Simulation summary

monoclinic SrHI₂ (space group #12)
functional: r²SCAN+rVV10
modulus of the hydrogen nuclear quadrupole coupling e²Qq/h: 0.212 MHz
H NQR frequency ν_NQR (highest line): 0.162 MHz

LiCmCl4 (space group I41/a)
functional: r2SCAN
modulus of the chlorine nuclear quadrupole coupling e²Qq/h: 12.1 MHz
Cl NQR frequency ν_NQR (highest line): 6.27 MHz

orthorhombic NaEuTi₂O₆ (space group #31)
functional: r2SCAN
modulus of the titanium nuclear quadrupole coupling e²Qq/h: 6.86 MHz
Ti NQR frequency ν_NQR (highest line): 1.43 MHz

Rb2SrCaCl6 (space group P21/c)
functional: r²SCAN+rVV10
modulus of the strontium nuclear quadrupole coupling e²Qq/h: 4.01 MHz
Sr NQR frequency ν_NQR (highest line): 0.645 MHz
Ca-site V_zz: 0.28 ×10²¹ V/m²
asymmetry parameter η of the Ca EFG tensor: 0.55
modulus of the calcium nuclear quadrupole coupling e²Qq/h: 0.276 MHz
Ca NQR frequency ν_NQR (highest line): 0.057 MHz

rhombohedral Sc₂ZrCu₉ (space group #166)
functional: r2SCAN
modulus of the zirconium nuclear quadrupole coupling e²Qq/h: 23.2 MHz
Zr NQR frequency ν_NQR (highest line): 6.96 MHz

hexagonal Y₃Mg₃IrCuGa (space group #174)
functional: r2SCAN
modulus of the gallium nuclear quadrupole coupling e²Qq/h: 19.3 MHz
Ga NQR frequency ν_NQR (highest line): 9.63 MHz

orthorhombic Ba₂NbO₃N (space group #71)
functional: r2SCAN
modulus of the niobium nuclear quadrupole coupling e²Qq/h: 100 MHz
Nb NQR frequency ν_NQR (highest line): 15.9 MHz
N-site V_zz: -3.07 ×10²¹ V/m²
asymmetry parameter η of the N EFG tensor: 0.38
modulus of the nitrogen nuclear quadrupole coupling e²Qq/h: 1.52 MHz
N NQR frequency ν_NQR (highest line): 1.29 MHz

tetragonal ordered Hf₀.₅Zr₀.₅O₂ (space group #109)
functional: r2SCAN
modulus of the zirconium nuclear quadrupole coupling e²Qq/h: 25.6 MHz
Zr NQR frequency ν_NQR (highest line): 7.67 MHz

monoclinic sodium aluminium diphosphate (NaAlP₂O₇) (space group #14)
functional: r2SCAN
modulus of the aluminum nuclear quadrupole coupling e²Qq/h: 1.43 MHz
Al NQR frequency ν_NQR (highest line): 0.397 MHz

orthorhombic Fe₂NiRuP₂ (space group #26)
functional: r2SCAN
modulus of the ruthenium nuclear quadrupole coupling e²Qq/h: 25.9 MHz
Ru NQR frequency ν_NQR (highest line): 7.15 MHz

orthorhombic InGa₂Sn₄ (space group #65)
functional: r2SCAN
modulus of the gallium nuclear quadrupole coupling e²Qq/h: 12.6 MHz
Ga NQR frequency ν_NQR (highest line): 6.56 MHz

orthorhombic Fr₂SiAs₂ (space group #72)
functional: r²SCAN+rVV10
modulus of the arsenic nuclear quadrupole coupling e²Qq/h: 123 MHz
As NQR frequency ν_NQR (highest line): 70.5 MHz

triclinic RbSO₄F (space group #2)
functional: r2SCAN
modulus of the sulfur nuclear quadrupole coupling e²Qq/h: 13.1 MHz
S NQR frequency ν_NQR (highest line): 6.53 MHz
F-site V_zz: 47.7 ×10²¹ V/m²
asymmetry parameter η of the F EFG tensor: 0.03

monoclinic Mg₂Pd₃Cu₂ (space group #12)
functional: r2SCAN
modulus of the copper nuclear quadrupole coupling e²Qq/h: 4.45 MHz
Cu NQR frequency ν_NQR (highest line): 2.28 MHz

tetragonal SrMg₂PtAu (space group #107)
functional: r2SCAN
modulus of the magnesium nuclear quadrupole coupling e²Qq/h: 4.27 MHz
Mg NQR frequency ν_NQR (highest line): 1.28 MHz

monoclinic SrMnHfN₃ (space group #11)
functional: r2SCAN
modulus of the manganese nuclear quadrupole coupling e²Qq/h: 51.5 MHz
Mn NQR frequency ν_NQR (highest line): 15.4 MHz
Hf-site V_zz: 17.5 ×10²¹ V/m²
asymmetry parameter η of the Hf EFG tensor: 0.02
modulus of the hafnium nuclear quadrupole coupling e²Qq/h: 1423 MHz
Hf NQR frequency ν_NQR (highest line): 305 MHz

monoclinic C₈H₂₄Cl₂N₂O (space group #15)
functional: r²SCAN+rVV10
modulus of the nitrogen nuclear quadrupole coupling e²Qq/h: 1.00 MHz
N NQR frequency ν_NQR (highest line): 0.785 MHz
Cl-site V_zz: 3.31 ×10²¹ V/m²
asymmetry parameter η of the Cl EFG tensor: 0.50
modulus of the chlorine nuclear quadrupole coupling e²Qq/h: 6.54 MHz
Cl NQR frequency ν_NQR (highest line): 3.40 MHz

tetragonal ordered Cs₀.₅K₀.₅TlCl₄ (space group #82)
functional: r²SCAN+rVV10
modulus of the potassium nuclear quadrupole coupling e²Qq/h: 0.246 MHz
K NQR frequency ν_NQR (highest line): 0.123 MHz

orthorhombic Sr₂GaGeSe₅ (space group #36)
functional: r²SCAN+rVV10
modulus of the germanium nuclear quadrupole coupling e²Qq/h: 29.0 MHz
Ge NQR frequency ν_NQR (highest line): 4.83 MHz

tetragonal LaGa₂Ge (space group #123)
functional: r2SCAN
modulus of the gallium nuclear quadrupole coupling e²Qq/h: 23.5 MHz
Ga NQR frequency ν_NQR (highest line): 12.2 MHz
Ge-site V_zz: 14.9 ×10²¹ V/m²
asymmetry parameter η of the Ge EFG tensor: 0.00
modulus of the germanium nuclear quadrupole coupling e²Qq/h: 70.8 MHz
Ge NQR frequency ν_NQR (highest line): 11.8 MHz

orthorhombic niobium dioxide chloride (NbO₂Cl) (space group #62)
functional: r²SCAN+rVV10
modulus of the chlorine nuclear quadrupole coupling e²Qq/h: 23.5 MHz
Cl NQR frequency ν_NQR (highest line): 12.2 MHz

BaCu2Ga2 (space group I4/mmm)
functional: r2SCAN
modulus of the copper nuclear quadrupole coupling e²Qq/h: 11.1 MHz
Cu NQR frequency ν_NQR (highest line): 5.53 MHz
Ga-site V_zz: 6.02 ×10²¹ V/m²
asymmetry parameter η of the Ga EFG tensor: 0.00
modulus of the gallium nuclear quadrupole coupling e²Qq/h: 24.9 MHz
Ga NQR frequency ν_NQR (highest line): 12.4 MHz

Ti2Rh9Zn (space group P4/mmm)
functional: r2SCAN
modulus of the zinc nuclear quadrupole coupling e²Qq/h: 2.75 MHz
Zn NQR frequency ν_NQR (highest line): 0.825 MHz

tetragonal TiVGa₂ (space group #123)
functional: r2SCAN
modulus of the vanadium nuclear quadrupole coupling e²Qq/h: 2.19 MHz
V NQR frequency ν_NQR (highest line): 0.469 MHz
Ga-site V_zz: -7.95 ×10²¹ V/m²
asymmetry parameter η of the Ga EFG tensor: 0.21
modulus of the gallium nuclear quadrupole coupling e²Qq/h: 32.9 MHz
Ga NQR frequency ν_NQR (highest line): 16.5 MHz